Computed values

Compound, Functional, Remark, Activation barrier from the separately adsorbed reactants [eV]
reaction of adsorbed RuOF4 with adsorbed AlH2 to form adsorbed RuOF3 and AlH2F on Ru(0001), RPBE//rev-vdW-DF2, a lower minimum lies just before the saddle; further bonds break past the saddle; the top lies below the separated reactants or products, -0.51